Calculated properties

(101)-oriented α-cristobalite SiO$_{2}$ with a single-silanol surface concentration of 4.9 × 10¹⁴ cm⁻², O atom (in C7H9O3Ru; bonded to 2 O) of the adsorbed product of the step O-Ru(EtCp)* + O3 → O-Ru(EtCpO3)* (earlier: Ru(EtCp)(dmpd) binds at O-H and loses dmpd as Hdmpd; dmpd = 2,4-dimethylpentadienyl), adsorbate coverage of 0.61 per nm² / r2SCAN+rVV10 (remark: the product may have lower forms) / minimum bond distance r$_{min}$(O–O): 1.44 Å / maximum bond distance r$_{max}$(O–O): 1.45 Å / vertical distance above the highest heavy atom of the adsorbate-free surface: 3.1 Å